Computed values

We ran HSE06 with spin–orbit coupling on electron transport in ordered W0.75Mo0.25Se1.5S0.5 [No. 156] and found that its Seebeck coefficient S at T = 300 K and doping concentration 1e+18 cm⁻³ is -419 μV K⁻¹, its Seebeck coefficient S at T = 300 K and doping concentration 1e+19 cm⁻³ is -226 μV K⁻¹ and its Seebeck coefficient S at T = 300 K and doping concentration 1e+20 cm⁻³ is -58 μV K⁻¹.
When Ca5SnTe6 [No. 12] (calculated at 300 K) is calculated with r2SCAN+rVV10, the κ_ph is 4.2 W/m-K, the isotopically pure κ_ph is 4.3 W/m-K, the phonon thermal conductivity for a grain size of 100 nm is 2.5 W/m-K, the lattice contribution to the thermal diffusivity is 3.4 mm²/s, the C_V is 1.25 MJ/(m³ K) and the heat-capacity-weighted anharmonic linewidth-to-frequency ratio in percent is 1.7.
When CsMgSb [No. 129] is calculated with r2SCAN+rVV10, the mean atomic volume is 36 Å³/atom.
We ran r2SCAN and r2SCAN+rVV10 on TlTmSe2 [R-3m] and found that its static k value is 21.
When BaCaSc2F10 [I4/mmm] (at 300 K) is calculated with r2SCAN meta-GGA, the third-order force as a percentage of the second-order force for classical thermal displacements is 16, the percent of heat-carrying phonon scattering due to four-phonon processes is 10 and the coherence contribution to lattice thermal conductivity in percent is 31.
When AgSbS3 [No. 148] is calculated with r2SCAN and r2SCAN+rVV10, the static k value is 15.
We ran r2SCAN+U and HSE06 on AgFe(SeO4)2 [No. 12] and found that its high-frequency relative permittivity is 3.46, its ionic contribution to the dielectric constant is 6.90, its n is 1.86, its Δn is 0.063, its optical reflectivity at photon energies below E_g is 0.091 and its electronic polarizability α_e is 17.7 Å³ per formula unit.
When LaZrF7 [No. 4] is calculated with r2SCAN meta-GGA, the maximum polar LO phonon wavenumber is 621 cm⁻¹.